WC gives Mg2Sc6BO [Fm-3m] a formation energy of -0.72 eV/atom.